First-principles data

formula  space group  case  functional  result
CsBi  P212121  temperature: 300  Boltzmann equation in r2SCAN+rVV10  mean lattice thermal conductivity at 300 K by the Boltzmann equation in r2SCAN 0.23 W/(m K); lattice thermal conductivity in its worst direction at 300 K by the Boltzmann equation in r2SCAN 0.17 W/(m K); ratio of the best direction's lattice thermal conductivity to the worst's at 300 K by the Boltzmann equation in r2SCAN 1.81; mean width of the phonons, as a share of their frequency, in r2SCAN with dispersion forces at 300 K 4.6 %; share of the lattice thermal conductivity that is tunnelling between modes in r2SCAN with dispersion forces at 300 K 29 %
Cu$_2$Pd$_3$O$_8$  Pmn2$_1$  -  r2SCAN+U  density 6.67 g/cm³; energy above competing phases 43 meV/atom